Calculations on Ca on Y's site next to Si on Y's site in cubic Y2O3 (space group Ia-3) (in its lowest form at each charge) with r2SCAN (remark: not checked against measurements) yield a minimum principal component of the elastic dipole tensor for q = 0 (positive = expansive) of -12.4 eV, a middle principal value of the elastic dipole tensor Pij at q = 0 (positive = expands the crystal) of -9.6 eV and a P1 in the 0 charge state (elastic dipole principal values ordered P1 ≥ P2 ≥ P3, positive for dilatation of the crystal) of -6.9 eV.